{"compound": "monoclinic ordered Sc0.5In0.25Al0.25N", "space_group": "C2/m, monoclinic", "method": "PBE", "a-axis lattice constant [Å]": 10.34, "b-axis lattice constant [Å]": 3.177, "c lattice constant [Å]": 5.521, "theoretical density [g/cm^3]": 5.361, "⟨dNN⟩ [Å]": 2.175, "conventional unit cell angle β [°]": 100.6}
{"compound": "tetragonal TiTaCo6", "space_group": "P4/mmm, tetragonal", "method": "PBEsol", "a-axis lattice constant [Å]": 3.559, "c lattice constant [Å]": 7.096, "theoretical density [g/cm^3]": 10.76, "⟨dNN⟩ [Å]": 2.498, "average distance from Ta to its 12 nearest neighbors [Å]": 2.529}
{"compound": "rhombohedral TlVC2", "space_group": "R3m, rhombohedral", "method": "PBE", "a-axis lattice constant [Å]": 3.477, "c lattice constant [Å]": 16.97}
{"compound": "tetragonal tin disulfide", "space_group": "I4_1/amd, tetragonal", "method": "PBE", "a-axis lattice constant [Å]": 7.464, "c lattice constant [Å]": 10.54}
{"compound": "In2AlAs3", "space_group": "I-4m2", "method": "PBEsol", "a-axis lattice constant [Å]": 4.205, "c lattice constant [Å]": 17.84, "theoretical density [g/cm^3]": 5.069, "⟨dNN⟩ [Å]": 2.552, "smallest interatomic separation [Å]": 2.487}
{"compound": "HfZrSnS6", "space_group": "P3m1", "system": "Se substituting for S (site 2 of 6), 1 in 24", "method": "PBE+D3(BJ)", "a-axis lattice constant [Å]": 3.639, "c lattice constant [Å]": 17.36, "avg. dopant–NN distance (3 neighbors) [Å]": 2.678, "volume change per atom [%]": 0.746}
{"compound": "hexagonal MoPI", "space_group": "P6_3mc, hexagonal", "system": "Se at the I position (Se_{I}), doped with 12.5% selenium", "method": "PBE+D3(BJ)", "a-axis lattice constant [Å]": 3.322, "c lattice constant [Å]": 12.35, "avg. dopant–NN distance (3 neighbors) [Å]": 2.548, "volume change per atom [%]": -1.098}
{"compound": "orthorhombic ordered GaP0.25As0.75", "space_group": "Amm2, orthorhombic", "system": "Si at the P position (Si_{P}), 1 in every 4 substituted", "method": "PBE", "a-axis lattice constant [Å]": 4.026, "b-axis lattice constant [Å]": 8.066, "c lattice constant [Å]": 11.37, "avg. dopant–NN distance (4 neighbors) [Å]": 2.412, "volume change per atom [%]": 0.506}